Formula & Space group & Case & Method & Result \\
\hline
InGaSSe & Pmn21 & - & LDA & hole effective mass (harmonic mean over directions) 0.385 m_0 \\
Ta$_{2}$RuNiSn$_{2}$ & I-42d, tetragonal & - & r²SCAN & formation energy -0.3 eV/atom \\
ε-CoSi & - & -1.2% strain applied along the [110] axis & GFN1-xTB (tight binding) & lowest zone-center optical phonon frequency (negative if imaginary) 166.4 cm-1 \\
Ba$_{2}$Li$_{2}$CoO$_{2}$Se$_{2}$ & I4/mmm, tetragonal & - & PBEsol & lowest zone-center optical phonon frequency (negative if imaginary) 74.52 cm-1 \\